Calculated properties

Compound & Symmetry & Method & Result \\
\hline
orthorhombic ThTeO4 & Pca2_1 & r2SCAN+D4 & enthalpy of formation -2.66 eV atom⁻¹ \\
rhombohedral Lu3HfCN3 (01-18) & R3m & r²SCAN & surface energy per unit area 1.42 J/m^2 \\
monoclinic Ba3PtN & P2_1/c & r2SCAN+rVV10 & V/N 29.1 Å3/atom \\
WS2, doped with 10^20.7 cm⁻³ Ta, grown at 900 °C with anion share 0.8 & - & HSE06 defect energies with mass action & log₁₀ of the hole density in cm⁻³ 20.70; supersaturation expressed as a chemical potential difference 0.0647 eV \\